Calculated properties

Crystal & Space group & System & Theory & Remark & Result \\
\hline
In$_{2}$CuCa & No. 63 & point defect $\mathrm{Zr_{Ca}}$, 1 in 8 & PBEsol & - & N(E) within ~0.4 eV of E$_{F}$ 0.373 states/eV per atom \\
CaZrO3 & - & (010) film, about 10 Å thick (on the ordered crystal's own axes) & LDA & - & E$_{vac}$ − E$_{CBM}$ 1.57 eV \\
Ba$_{5}$As$_{2}$ & No. 2 & - & r2SCAN & - & a-axis length 7.725 Å; unit cell dimension b 8.782 Å; cell parameter along the c axis 9.711 Å \\
ordered GaP$_{0.8}$Sb$_{0.2}$ & No. 8 & - & LDA & - & computed widest gap in the density of states around E$_{F}$ 0.757 eV; computed HOMO-LUMO energy gap ΔE$_{HL}$ 0.757 eV \\
Ba2FeTaO6 & Fm-3m & Ni substituting for Fe, 1 in 4 & r2SCAN & not the ground state; doubtful: the k-mesh, or the interpolation on it, may be too coarse & computed widest gap in the density of states around E$_{F}$ 1.028 eV \\
cotunnite PbCl2 & Pnma & (001) surface, 5.0 Å film & HSE06 & - & mean NN distance 2.679 Å; distance between the top and bottom atomic planes of the slab 3.967 Å; minimum atomic pair distance r$_{min}$ 2.560 Å \\
MoTiSr$_{2}$O$_{6}$ & No. 123 & - & HSE06 & doubtful: a missing or small moment may come from starting with too little spin, or none & N(E) within ~0.4 eV of E$_{F}$ 0.206 states/eV per atom \\
ordered W$_{0.5}$Mo$_{0.5}$S$_{2}$ & No. 7 & - & r2SCAN+D3(BJ) & - & formation enthalpy -1.02 eV atom⁻¹ \\
AuFeSr$_{2}$O$_{6}$ & No. 148 & point defect $\mathrm{La_{Sr}}$, 1 in 6 & r2SCAN+rVV10 & not the ground state & net spin magnetization integrated over the cell 14 Bohr magnetons; maximum site-projected spin moment 3.728 Bohr magnetons \\
LaIrRhAs2 & P4/nmm & (100) surface, 4.3 Å film & HISS & doubtful: it includes the strain energy of another functional's geometry & surface energy σ 1.05 J/m^2 \\
Sn$_{4}$CuCo & No. 166 & - & LDA & - & N(E) within ~0.2 eV of E$_{F}$ 0.438 states/eV per atom \\
PdZr$_{2}$Ge$_{2}$ & No. 127 & point defect $\mathrm{B_{i}}^{×}$, 30-atom cell, from the pure elements & MACE-MPA-0 (machine-learned potential) & - & formation enthalpy 0.16 eV \\
Nb$_{2}$C & No. 164 & point defect $\mathrm{Na_{Nb}}$, 1 in 18 & r2SCAN+SOC & - & N(E) within ~0.4 eV of E$_{F}$ 0.452 states/eV per atom \\
MnBaP$_{2}$S$_{8}$(10$\bar{1}$0) surface & No. 147 & 10.0 Å film & HSE06 & - & ionization potential 6.51 eV \\
MnTi$_{4}$Se$_{8}$ & No. 119 & point defect $\mathrm{Ti_{i}}^{×}$, 26-atom cell, from the pure elements & r2SCAN & doubtful & formation enthalpy -1.20 eV \\
ordered GaSe$_{0.5}$S$_{0.5}$ & No. 160 & point defect $\mathrm{Ga_{S}}^{×}$, 28-atom cell & r2SCAN+D3(BJ) & - & net spin magnetization integrated over the cell 0.999 Bohr magnetons; maximum site-projected spin moment 0.158 Bohr magnetons \\
Ca$_{4}$Sr$_{8}$Ba & - & (100)-oriented slab, about 7 Å thick (on the ordered crystal's own axes) & HSE06 & - & N(E) within ~0.2 eV of E$_{F}$ 1.010 states/eV per atom \\
Cs$_{5}$HF$_{4}$ & No. 87 & point defect $\mathrm{H_{i}}^{×}$, 30-atom cell & LDA & - & computed widest gap in the density of states around E$_{F}$ 2.342 eV; computed HOMO-LUMO energy gap ΔE$_{HL}$ 0.325 eV \\
IrYSi$_{3}$(100) surface & No. 107 & 8.3 Å film & HSE06 & doubtful & E$_{vac}$ − E$_{F}$ 4.30 eV \\
Ni$_{3}$CoRu$_{2}$(11$\bar{2}$0) surface & No. 156 & 7.8 Å film & HSE06 & doubtful & E$_{vac}$ − E$_{F}$ 4.18 eV \\
Al$_{4}$ZnAs$_{4}$Se(11$\bar{2}$0) surface & No. 160 & 8.0 Å film & HSE06 & - & computed band gap E$_{g}$ 1.96 eV \\
Ga$_{4}$InBP$_{6}$ & No. 8 & - & HSE06 & - & computed band gap E$_{g}$ 1.38 eV \\
PdRu$_{4}$Si$_{5}$(110) surface & No. 123 & 6.2 Å film & r2SCAN & - & mean NN distance 2.477 Å; distance between the top and bottom atomic planes of the slab 4.310 Å; minimum atomic pair distance r$_{min}$ 2.419 Å \\
Th2N2Se & P-3m1 & S substituting for Se, 1 in 6 & HSE06 & - & computed widest gap in the density of states around E$_{F}$ 2.388 eV; computed HOMO-LUMO energy gap ΔE$_{HL}$ 2.388 eV \\
InCuPd$_{4}$ & No. 12 & point defect $\mathrm{Zn_{Pd}}$ (next to 2 Cu, 3 In and 7 Pd), 1 in 24 & PBEsol & - & N(E) within ~0.4 eV of E$_{F}$ 0.492 states/eV per atom \\
Au$_{3}$Mn & No. 139 & - & r2SCAN & - & longitudinal wave velocity of the polycrystalline aggregate 3.353 km s⁻¹; aggregate shear-wave velocity V$_{S}$ 1.359 km s⁻¹; Debye temperature from elastic constants 178.4 K \\
GaPdCoTi & No. 119 & point defect $\mathrm{Ti_{Pd}}^{×}$, 32-atom cell & r2SCAN & - & average outward movement of the atoms coordinating the defect site 0.010 Å; maximum change in position of a host atom 0.059 Å \\
rhombohedral BiBaO$_{3}$ & No. 148 & point defect $\mathrm{Cu_{Bi}}$ (site 2 of 2), 1 in 6 & PBEsol & doubtful: the moment doesn't fit the electron count, so bands are partly filled on this k-mesh & N(E) within ~0.4 eV of E$_{F}$ 0.151 states/eV per atom; spin polarisation in the vicinity of the Fermi level -14.11 %; net spin magnetization integrated over the cell 0.652 Bohr magnetons; maximum site-projected spin moment 0.428 Bohr magnetons \\
Sn$_{4}$CuTi & No. 124 & - & r2SCAN+SOC & - & N(E) within ~0.4 eV of E$_{F}$ 0.600 states/eV per atom \\
ScB$_{4}$ & No. 127 & - & SevenNet-0 (machine-learned potential) & - & formation enthalpy -0.53 eV atom⁻¹ \\
Pt$_{5}$Y$_{4}$Ca(101) surface & No. 123 & 6.8 Å film & PBEsol & - & E$_{vac}$ − E$_{F}$ 3.66 eV \\
TlFeBr3 & Pnma & (001) surface, 7.5 Å film & r2SCAN & - & magnetization M 0.80 μ_B/atom \\